Calculated properties

| crystal | symmetry | system | lab value | functional | remark | result |
|---|---|---|---|---|---|---|
| Sn2Sb2Se5 | Pnma, #62 | - | Sn2Sb2Se5 (phase not stated): formation enthalpy = -338.6 kJ/mol (298 K, EMF) | DFT-r2SCAN | - | formation energy -0.34 eV/atom |
| PuPd8(3 0 1) slab | I4/mmm, #139 | - | - | DFT-r2SCAN | - | electron work function 4.56 eV |
| β-CdC2O4(1 1 -1) slab | - | - | - | r2SCAN+rVV10 | - | surface energy 0.45 J/m2 |
| Cu11Ta6O26 | P-1, #2 | - | - | Boltzmann equation in r2SCAN+U | - | relative contribution of phonon coherences to the lattice thermal conductivity at room temperature (BTE, r2SCAN+U) 18.80 %; average phonon linewidth-to-frequency ratio at room temperature from the Boltzmann transport equation with r2SCAN+U 2.94 % |
| YNi3Si2 | C2/m, #12 | - | - | DFT-r2SCAN | the magnetic order is undecided | magnetic moment per atom 0.05 μB per atom |
| Mn7(PO4)6 | P-1, #2 | - | - | r2SCAN+U with the gap of HSE06, with independent particles | - | optical constant k of the film at 365 nm 0.26; n_film(365 nm) 1.88 |
| scheelite-type AgReO4 | - | - | - | a fit to the RPA's screening (on r2SCAN's bands) | - | inverse screening length 1.39 Å⁻¹ |
| sinhalite (MgAlBO4) | - | - | - | Boltzmann equation in r2SCAN | - | relative coherence contribution to the lattice thermal conductivity at room temperature (BTE, r2SCAN) 2.90 %; κL,max/κL,min at room temperature (r2SCAN, BTE) 1.98; minimum over directions of the r2SCAN lattice thermal conductivity (LTC) at room temperature 11.84 W/(m K); mean relative phonon linewidth at room temperature (BTE, r2SCAN) 0.95 %; directionally averaged lattice thermal conductivity κL at room temperature from the r2SCAN phonon BTE 19.04 W/(m K) |
| Sc4AsTe3 | P63/mmc | - | - | DFT-r2SCAN | - | formation energy -1.44 eV/atom |
| Lu2V2O7 | P-1, #2 | temperature: 300, mass of: Lu, mass: 114.8 | - | Boltzmann equation in r2SCAN+U, with Lu's mass set to 114.8 | - | r2SCAN+U BTE mode-averaged phonon linewidth normalized by frequency at room temperature with mass substitution on one element 1.80 %; interband tunnelling share of the lattice thermal conductivity at room temperature (Boltzmann equation, r²SCAN+U, modified mass for one element) 7.00 %; τ_4ph⁻¹/τ_tot⁻¹ of heat-carrying modes (300 K, BTE, r²SCAN+U, modified mass for one element) 5.0 %; Λ50 at room temperature (phonon BTE, r2SCAN+U, mass of one element changed) 46.5 nm |
| PbTm2S4 | Pnma, #62 | - | - | DFT-HSE06 | - | formation energy -1.82 eV/atom |
| Nb5Se2 | I4/mmm, #139 | - | - | vdW-DF3-opt2 | - | formation energy -0.45 eV/atom |
| LiPrIn2 | Cmcm, #63 | - | - | r2SCAN+rVV10 | - | shear modulus μ 30 GPa; modulus of elasticity 76 GPa |
| LuCu4Al8 | I4/mmm, #139 | - | - | DFT-r2SCAN | - | magnetic moment per atom 0.00 μB per atom |
| Zr5N2 | C2/c, #15 | - | - | DFT-r2SCAN | - | lowest principal value of ρe-ph at room temperature from the r2SCAN functional 81.65 μΩ cm |
| PrGeO | R-3m, #166 | - | - | DFT-r2SCAN | - | smallest zone-centre mode Grüneisen parameter γi (ω > 50 cm⁻¹) 0.75; Grüneisen parameter γ of the highest Γ-point mode 0.75; frequency shift per unit pressure of the highest Gamma-point phonon 3.47 cm⁻¹ per GPa; highest Γ-point phonon frequency without LO–TO splitting 416 cm⁻¹; pressure coefficient of the highest-frequency Raman-active mode 3.47 cm⁻¹ per GPa; bulk modulus under hydrostatic pressure 90 GPa |